Calculated properties

According to DD-PBE0 on HSE06 geometries, Al on Mg's site next to a vacancy of Mg in MgO (Fm-3m) (charge 0, spin 1/2, about Cs symmetry, nucleus: Mg with 6 O at 2.00 to 2.22 Å, 2.22 Å from the atom with the most spin) (remark: HSE06, which gave the structure, may spread the hole too far; its structure isn't quite that of the measured centre) has a quadrupole coupling eQVzz/h of ²⁵Mg of 6.51 MHz and a net spin on the atom (in its Voronoi cell) of 0.011 electrons.